Task: estimate the r2SCAN+rVV10 result for a neutral molybdenum-on-tungsten antisite in hexagonal MoW<sub>2</sub>TaSe<sub>8</sub> [P-6m2] (supercell size: 36 atoms, reference: pure elements).
Answer: E<sub>form</sub> -0.45 eV

Q: What does HSE06 give for the neutral aluminum vacancy (site 2 of 3) in monoclinic Al<sub>3</sub>Ni<sub>3</sub>PtCo [Pm] (supercell size: 24 atoms, reference: pure elements) (remark: doubtful: it includes the strain energy of another functional's geometry)?
A: The E<sub>form</sub> is 3.48 eV.

Q: What does PBEsol give for a neutral helium interstitial in hexagonal NaO [P6<sub>3</sub>/mmc] (oxygen-rich, 32 atoms/cell)?
A: The E<sub>form</sub> is 0.67 eV.

Q: What does MACE-MPA-0 (machine-learned potential) give for the neutral hafnium vacancy in tetragonal ZrHfO<sub>4</sub> [I4<sub>1</sub>/a] (supercell size: 24 atoms, reference: pure elements)?
A: The E<sub>form</sub> is 15.89 eV.

Task: estimate the PBEsol result for the neutral platinum vacancy in cubic PtRhScMg [F-43m] (supercell size: 32 atoms, reference: pure elements).
Answer: E<sub>form</sub> 2.56 eV

Task: estimate the mBEEF result for the neutral tin vacancy (next to 3 Ge and 1 Si) in trigonal Sn<sub>2</sub>GeSi<sub>9</sub> [P3m1] (supercell size: 48 atoms, reference: pure elements) (remark: doubtful: it includes the strain energy of another functional's geometry).
Answer: E<sub>form</sub> 1.90 eV

Task: estimate the r2SCAN+SOC result for a neutral niobium-on-molybdenum antisite (site 1 of 6) in orthorhombic Al<sub>4</sub>Mo<sub>11</sub>Nb [Amm2] (supercell size: 32 atoms, reference: pure elements) (remark: doubtful: it includes the strain energy of another functional's geometry).
Answer: E<sub>form</sub> -0.07 eV

Q: What does PET-OMAD-S (machine-learned potential) give for a neutral Ge interstitial in La3Pt4Ge2 [C2/m] (27-atom cell, from the pure elements)?
A: The E<sub>form</sub> is 0.67 eV.

Task: estimate the r2SCAN result for the neutral niobium vacancy (next to 14 Nb) in tetragonal Au<sub>2</sub>Nb<sub>5</sub> [I4/mmm] (niobium-rich, 35 atoms/cell).
Answer: E<sub>form</sub> 4.05 eV

Task: estimate the PBEsol result for a neutral O vacancy in RuTlTeO6 [P312] (27-atom cell, from the pure elements).
Answer: E<sub>form</sub> 2.20 eV

Q: What does rev-vdW-DF2 give for the neutral thallium vacancy in rhombohedral Tl<sub>3</sub>AsSe<sub>3</sub> [R3m] (supercell size: 28 atoms, reference: pure elements) (remark: doubtful: it includes the strain energy of another functional's geometry)?
A: The E<sub>form</sub> is 1.49 eV.

Q: What does PBEsol give for a neutral O vacancy (4-fold site) in V6WO12 [R-3] (38-atom cell, from the pure elements)?
A: The E<sub>form</sub> is 4.76 eV.

Task: estimate the BLYP result for a neutral oxygen interstitial in cubic V<sub>3</sub>P [Pm-3n] (vanadium-rich, 32 atoms/cell) (remark: doubtful: it includes the strain energy of another functional's geometry).
Answer: E<sub>form</sub> 0.27 eV

Task: estimate the r2SCAN+D3(BJ)-ATM result for the neutral rhodium vacancy in rhombohedral PtRh<sub>3</sub>Sr<sub>2</sub> [R-3m] (supercell size: 24 atoms, reference: pure elements).
Answer: E<sub>form</sub> 1.26 eV

Q: What does r2SCAN+SOC give for a neutral platinum-on-scandium antisite in rhombohedral Pt<sub>3</sub>Sc<sub>2</sub>Mg<sub>2</sub> [R-3m] (supercell size: 49 atoms, reference: pure elements) (remark: doubtful: it includes the strain energy of another functional's geometry)?
A: The E<sub>form</sub> is 2.01 eV.

Task: estimate the r2SCAN result for the neutral selenium vacancy (4-fold site) in cubic InCo<sub>4</sub>Se<sub>8</sub> [F-43m] (supercell size: 26 atoms, reference: pure elements).
Answer: E<sub>form</sub> 1.68 eV